{"formula": "amorphous form of InGaZnO4", "case": "O atom (bonded to 1 In, 1 Ga and 2 Zn; 2.72 Å from the defect) at interstitial H (charge -1; as H on metal; nearest metals Zn at 1.8 Å, In at 2.0 Å, Ga at 2.8 Å, Ga at 3.1 Å and In at 3.2 Å)", "xc": "r2SCAN", "remark": "not checked against measurements; a learned potential made the glass; usually not the lowest form at this charge; without the cell's charged background, about 0.2 eV higher per unit of positive charge; with the core hole its sign may differ", "initial-state O 1s binding-energy shift (relative to its element's mean in the defect-free film) [eV]": 0.27, "initial-state O 1s binding-energy shift (relative to the same atom without the defect) [eV]": 0.15}